Calculated properties

Formula  System  Functional  Remark  Result
In in place of one Si atom 0.6 Å below the Si-terminated C54-TiSi2(111) surface  axes a < b < c  rev-vdW-DF2  this method missed its lab check on pure metals; the clean surface is partly reconstructed  substitution energy (In taken from gaseous InH3 minus 3/2 H2, Si returned to solid Si) -1.68 eV; segregation energy (from the like site 4.4 Å deep, negative if this site is favored) -1.23 eV
W in place of one Si atom 4.4 Å below the Si-terminated tetragonal WSi2(112) surface  -  r²SCAN+rVV10 on rescaled rev-vdW-DF2 geometries  the same calculation in rev-vdW-DF2 missed its lab check on pure metals  substitution energy (W taken from solid W, Si returned to solid Si) 2.53 eV
one bromine atom incorporated on the aluminum sublattice in the outermost plane of the aluminum-terminated (110) face of Al3Ti  relaxed Br position: off-site  BEEF-vdW on rescaled rev-vdW-DF2 geometries  the same calculation in rev-vdW-DF2 missed its lab check on pure metals  substitution energy (Br taken from gaseous HBr minus ½ H2, Al returned to solid Al) -0.52 eV; segregation energy (from the like site 5.4 Å deep, negative if this site is favored) -2.83 eV
substitutional Al on the Ta site in amorphous Ta39Al14N47  averaged over sites  RPBE on r²SCAN geometries  not checked against measurements; a learned potential made the glass  substitution energy (against bulk Al and bulk Ta) 0.76 eV